First-principles data

In₄ZnP₄S (R3m) was studied in GGA-PBEsol, where its formation energy equals -0.30 eV/atom. Within r²SCAN, SnAlTiPbO₆ (Pm) is found to have a formation energy of -2.31 eV/atom. ordered Cs₀.₂₅Rb₀.₂₅Li₀.₅Br₀.₅Cl₀.₅ (Amm2) was studied in MS1, where its formation energy equals -1.91 eV/atom. the vanadium zinc copper carbide V₄ZnCuC₂ (P6̄m2) was studied in GGA-PBEsol, where its formation energy equals -0.35 eV/atom. Within r²SCAN, tetragonal silver gallium disulfide is found to have a formation energy of -0.65 eV/atom. As measured, AgGaS2 (I-42d) has a formation enthalpy of -302.8 kJ/mol (298 K, EMF). Within RPA@r²SCAN, the Hf-Ru-Ni-Al compound HfRuNiAl (F4̄3m) (remark: doubtful: it includes the strain energy of another functional's geometry) is found to have a formation energy of -0.63 eV/atom. Within RPA@r²SCAN, Ba2SeH2 (I4/mmm) is found to have a formation energy of -1.29 eV/atom. BeCd3S2Se2 (R3m) was studied in PET-OMAD-S (machine-learned potential), where its formation energy equals -0.61 eV/atom.